DFT results

When an In atom (bonded to 5 O; to 6 O without the defect; 2.21 Å from the defect) at an O vacancy (charge 0; the missing O was bonded to 2 In and 1 Ga; nearest metals In at 1.4 Å, Ga at 1.7 Å, In at 2.2 Å, Ga at 3.7 Å and Ga at 3.7 Å) in amorphous InGaZnO$_{4}$ is calculated with HSE06 on r²SCAN geometries (remark: such values missed their lab check, which had only other elements; a learned potential made the glass), the ¹¹⁵In quadrupole coupling C_Q (eQV_zz/h) is -323 MHz.

When CH$_{2}$CC_ad → CHCC_ad + H_ad on δ-Ni$_{2}$Si (100) (Ni-terminated, axes b < a < c) is calculated with optB88-vdW//rev-vdW-DF2 (remark: the same calculation in rev-vdW-DF2 missed its lab check), the forward barrier E$_{a}$,fwd, referenced to the adsorbed reactant is 1.01 eV.

We ran RPBE on a single Mo adatom on Cu(111) with Pd in a quarter of its top layer (remark: not checked against measurements; the added element's arrangement is assumed) and found that its adatom migration barrier for hopping in the most favorable direction is 0.078 eV.

We ran r²SCAN+rVV10 on the reaction [C4H12NSi]* + Ru(chd)(CO)3 → [C4H12NSi]Ru(chd)(CO)2* + CO (Ru(chd)(CO)3 = tricarbonyl(1,3-cyclohexadiene)ruthenium) at a full inhibitor layer of bis(dimethylamino)dimethylsilane (bound by SiMe2(NMe2)2 + H* → SiC4H12N* + C2H7N; 2.1 per nm²), less one molecule per cell, on amorphous SiO$_{2}$ with 4.1 OH/nm² (cell footprint 1.45 nm²) (remark: an unconfirmed saddle; one patch of a glass that a learned potential made; the reference layer relaxed to a lower form; the slab has a lower form) and found that its net Bader charge of the reacting N atom at the TS is -1.48 e, its net Bader charge of the reacting Ru atom at the TS is 0.80 e and its net Bader charge of the reacting C atom at the TS is 1.14 e.

When a surface Mo atom (bonded to O and 10 Mo, and to C of the adsorbate; 1.1 Å below the adsorbate-free surface's top heavy atom; one of 2 alike) beside reacted AlMe2(OiPr) (split into C4H10AlO (on Mo and O) and CH3 (on Mo)) on Mo(110), with half a layer of O in threefold hollows (2×1) (coverage 0.89 per nm²) is calculated with r²SCAN ΔSCF on r²SCAN+rVV10 geometries (remark: its lab check passed, but had no case like this; other products may be lower), the Mo 3d5/2 core-level binding energy relative to E$_{F}$ (calibrated against one experimental peak) is 227.99 eV, the Mo 3d5/2 binding energy shift relative to the substrate peak is 0.09 eV, the initial-state component of the Mo 3d5/2 binding energy shift with respect to the substrate line is 0.29 eV and the final-state (screening) contribution to the Mo 3d5/2 binding energy shift from the substrate line is -0.20 eV.

When the band of the bend of OH bonded to Hf (3 modes per cell) at the reacting site before the step O-H* + HfI4 → O-HfI3* + HI on hydroxylated m-HfO$_{2}$($\bar{1}$11) (2.3 terminal OH and 2.3 μ-OH per nm²) (cell covering 1.3 square nanometres) is calculated with DFT (PBEsol) (remark: such values missed their lab check in r2SCAN+rVV10), the intensity-weighted centroid of the harmonic frequencies is 687 cm⁻¹.

We ran r²SCAN+rVV10 on ZrCl4 adsorbed on fluorinated α-Al2O3(0001), with 15.3 bridging F per nm² (coverage 0.73 per nm², intact) and found that its adsorption-induced deformation energy of the surface is 0.00 eV, its adsorbate distortion energy is 0.00 eV, its adsorbate-surface interaction energy E$_{int}$ at the adsorbed geometry is -0.36 eV, its nonlocal correlation contribution to the adsorption energy (dispersion) is -0.29 eV, its zero-point energy change upon adsorption (ΔZPE) is 0.01 eV and its highest harmonic ν̃ of the adsorbate is 425 cm⁻¹.

We ran TASK on V_O defect in the interface region of a-ZrO$_{2}$ on a-Al$_{2}$O$_{3}$ (layer: amorphous ZrO$_{2}$, distance from interface 2: 4.1 Å, bonded atoms: 3 Zr) (remark: one site in one model; shallow levels aren't counted; a lower structure may be missing) and found that its preferred charge state for a Fermi level at the valence band top of amorphous ZrO$_{2}$ is 2 e and its equilibrium charge state at E$_{F}$ = E$_{C}$ in a-ZrO$_{2}$ is 0.00 e.